{"formula": "Pt on Si's site near the interface of SiO2 on Si(001)", "case": "3.6 Å into the Si from interface 1", "xc": "HISS", "remark": "one site in one model; shallow levels aren't counted", "q(EF = E_VBM), Si [e]": 1, "stable charge state with the Fermi level at the conduction band minimum of Si [e]": -1}